Calculations on a neutral sulfur vacancy defect (site 3 of 3) in Hf4S3Se3Te2 in P1 (24 atoms per supercell) with rev-vdW-DF2 yield a DOS within ~0.4 eV of E_F of 0.332 states/eV per atom.

Calculations on Rh3Mn2La2B4 in Fmmm with BEEF-vdW yield a DOS within ~0.4 eV of E_F of 0.385 states/eV per atom, a spin polarisation near the Fermi level of -31.78 % and a largest local spin magnetic moment μ_spin of 1.684 μB.